First-principles data

Calculations on a magnesium–vacancy defect pair (MgAl–VAl) in rhombohedral LaAlO3 (R-3c) with HSE06 yield an E_b for (Mg_Al-V_Al)⁴⁻ from Mg_Al⁻ + V_Al³⁻ (positive if bound) of -0.56 eV.